Computed values

YHBr3 (space group P2/c)
functional: r2SCAN+rVV10
field gradient Vzz (Y): 4.86 ×10²¹ V/m²
field gradient's asymmetry (Y): 0.51
field gradient Vzz (H): 3.19 ×10²¹ V/m²
field gradient's asymmetry (H): 0.01
quadrupole coupling size (H): 0.221 MHz
highest NQR line (H): 0.166 MHz

Fr2Sb3 (space group Fmmm, No. 69)
functional: r2SCAN+rVV10
energy of formation: -0.45 eV per atom

Ca2ZnAsP (space group Cmc21)
functional: r2SCAN+SOC
valence split off energy: 0.15 eV
valence spin splitting: 0.00 meV
valence spin splitting coefficient α: 0.11 eV Å
conduction spin splitting: 0.00 meV

IrTi3N (space group Pm-3m, No. 221)
functional: r2SCAN meta-GGA
absorption of a small sphere in water (400 to 700 nm): 11 μm²/μm³
absorption of a small sphere in water (700 to 1350 nm): 5.4 μm²/μm³

La6Cu6O17 (space group P312)
functional: r2SCAN meta-GGA
plasma frequency: 1.88 eV
rms Fermi velocity: 3.64 ×10⁵ m/s
resistivity times mean free path: 50.2 ×10⁻¹⁶ Ω m²
lowest plasma frequency: 0.28 eV
highest plasma frequency: 2.30 eV
resistivity times mean free path along best axis: 33.7 ×10⁻¹⁶ Ω m²

La2Pt3As (space group Fmmm)
functional: r2SCAN meta-GGA
mean Bader basin volume (La): 20.8 Å³
mean Bader basin volume (Pt): 24.5 Å³
mean Bader basin volume (As): 21.7 Å³

IrRb2Te3O12 (space group C2/m, No. 12)
functional: r2SCAN meta-GGA
mean Bader charge (Rb): 0.91 e
mean Bader charge (Ir): 1.94 e
mean Bader charge (Te): 3.44 e
mean Bader charge (O): -1.17 e

Au2NiBa8 (space group C2/m, No. 12)
functional: r2SCAN meta-GGA
energy of formation: -0.28 eV per atom

β-Rb2C2O4
functional: r2SCAN meta-GGA
mean Bader charge (Rb): 0.89 e
mean Bader charge (C): 1.72 e
mean Bader charge (O): -1.31 e

Zn2Pd3La (space group P6/mmm, No. 191)
functional: r2SCAN meta-GGA
permittivity at 633 nm (ε1): -4.1
permittivity at 633 nm (ε2): 16

Ti5Si2Sb (space group I4/mcm, No. 140)
functional: r2SCAN meta-GGA
states at the Fermi level: 0.84 per eV per atom

tetragonal LaC2 (space group I4/mmm)
functional: r2SCAN meta-GGA
mean Bader charge (La): 1.85 e
mean Bader charge (C): -0.92 e